Computed values

Zr₂PSeS in P2/m | DFT (LDA) (remark: doubtful: it includes the strain energy of another functional's geometry) | energy of mixing ΔE_mix (reference states: Zr₂PS₂ and Zr₂PSe₂, both in space group R3̄m): 0.437 meV per atom